First-principles data

Task: estimate the optPBE-vdW result for the point defect Sn_Al in 211 MAX phase AlCTa2 (1 in 8) (remark: doubtful: it includes the strain energy of another functional's geometry).
Answer: ΔE_sub 0.90 eV

Q: What does PBEsol give for Au substituting for Cu (next to 2 Al, 6 Cu, 2 Nb and 2 Ta) in TaNbCu3Al3 (space group P4mm) (1 in 12)?
A: The ΔE_sub is -0.18 eV.

Q: What does r2SCAN give for the point defect Pb_Bi in BiGa5Sr5 (space group P-6m2) (1 in 4)?
A: The ΔE_sub is 0.50 eV.

Task: estimate the PBEsol result for the point defect Hg_Ag (site 1 of 2) in Ag2BaSe3SnTe (space group P1) (1 in 8).
Answer: ΔE_sub 0.33 eV

Q: What does PBEsol give for In substituting for Cu in ilmenite-type CuVO3 (space group R-3) (1 in 8)?
A: The ΔE_sub is -0.58 eV.

Task: estimate the PET-OMat-S (machine-learned potential) result for the point defect C_N in LaNO2Zr (space group Pnma) (1 in 8).
Answer: ΔE_sub 3.83 eV

Q: What does HSE06 give for the point defect Cu_Ga in 2H-GaP (1 in 18) (remark: doubtful: it includes the strain energy of another functional's geometry)?
A: The ΔE_sub is 2.73 eV.

Task: estimate the r2SCAN result for the point defect Ca_Nb (5-fold site) in tetragonal N3Nb4 (1 in 20).
Answer: ΔE_sub 0.22 eV

Task: estimate the MACE-MPA-0+D3(BJ) (machine-learned potential) result for La substituting for Hf in HfSe3 (space group P21/m) (1 in 8) (remark: doubtful).
Answer: ΔE_sub -0.57 eV

Task: estimate the r2SCAN result for Pb substituting for Ti in TiAu4 (space group C2/m) (1 in 6).
Answer: ΔE_sub 2.01 eV

Q: What does r2SCAN+rVV10 give for the point defect Al_Ni in AgCu2Ni (space group P4/mmm) (1 in 8)?
A: The ΔE_sub is -1.34 eV.

Q: What does r2SCAN give for the point defect Cl_O (next to 1 Ca, 1 Te and 1 Zr) in CaO8TeZr2 (space group Cmmm) (1 in 16)?
A: The ΔE_sub is 2.90 eV.

Q: What does MACE-MPA-0 (machine-learned potential) give for the point defect Pt_Pd in Ni6PdW (space group P4/mmm) (1 in 4)?
A: The ΔE_sub is -0.28 eV.

Q: What does optPBE-vdW give for the point defect In_Cd (next to 1 S, 2 Se and 1 Te) in Cd5SSeTe3 (space group P1) (1 in 15) (remark: doubtful: it includes the strain energy of another functional's geometry)?
A: The ΔE_sub is 0.67 eV.

Task: estimate the r2SCAN+rVV10 result for the point defect Sb_Sn in Ca2GeSnTe4 (space group P2/m) (1 in 4).
Answer: ΔE_sub 1.59 eV

Task: estimate the PBEsol result for the point defect Ni_Rh (next to 6 Al and 3 U) in AlRhU (space group P-62m) (1 in 9).
Answer: ΔE_sub 0.84 eV

Task: estimate the r2SCAN result for the point defect Mo_V in Sn2Ta5V (space group P-4m2) (1 in 4).
Answer: ΔE_sub -0.25 eV

Task: estimate the PBEsol result for the point defect Ge_As (site 1 of 2) in As3In4N (space group Amm2) (1 in 12).
Answer: ΔE_sub 1.03 eV

Q: What does BEEF-vdW give for the point defect Si_Ga in CGaHf2 (space group R3m) (1 in 7) (remark: doubtful)?
A: The ΔE_sub is 0.03 eV.

Task: estimate the LDA result for Na substituting for Bi in skippenite (Bi2Se2Te) (space group R-3m) (1 in 14) (remark: doubtful: it includes the strain energy of another functional's geometry).
Answer: ΔE_sub 0.09 eV

Task: estimate the optB86b-vdW result for the point defect Y_Sc (site 1 of 2) in Al3GaN6Sc2 (space group P4mm) (1 in 8) (remark: doubtful: it includes the strain energy of another functional's geometry).
Answer: ΔE_sub 1.72 eV

Q: What does r2SCAN+rVV10 give for Sr substituting for Bi (site 2 of 2) in GeBi4Te7 (space group P-3m1) (1 in 16)?
A: The ΔE_sub is -2.44 eV.

Task: estimate the r2SCAN result for the point defect Br_Te (site 2 of 4) in Cd5Hg3Se2Te6 (space group Pmm2) (1 in 12) (remark: doubtful).
Answer: ΔE_sub -0.08 eV

Q: What does PBEsol give for the point defect Sn_Al in AlCCe3 (space group Pm-3m) (1 in 8)?
A: The ΔE_sub is -1.41 eV.